Simulation summary

- Ti$_{2}$BC in Cmcm, orthorhombic: DFT-r2SCAN formation energy -0.95 eV per atom
- Si$_{3}$H$_{6}$S in P1, triclinic: r2SCAN+rVV10 formation energy -0.07 eV per atom